{"compound": "bare TiN(100) versus methylated amorphous SiO2 (a model of SiOCH), with 2.8 Si-CH3 and 1.4 OH per nm²", "system": "initial uptake of bis(ethylcyclopentadienyl)ruthenium after the inhibitor butylphosphonic acid (100 Pa; a layer with a one-molecule gap in each cell wherever it stays, which leaves SiOCH with none), at 10 Pa precursor", "method": "transition-state theory on r2SCAN+rVV10 (no better than guessing on published processes)", "remark": "this method missed its lab check on sticking probabilities; first steps on ideal surfaces, not a film's selectivity; one patch of a glass that a learned potential made; the slab may have a lower form; this approach missed its lab check on selectivity; uptake on SiOCH may be too high; uptake on TiN(100) may be too low", "log10 of the uptake rate on TiN(100) over that on SiOCH (250 °C)": -44.7, "log10 of the uptake rate on TiN(100) over that on SiOCH (350 °C)": -38.3}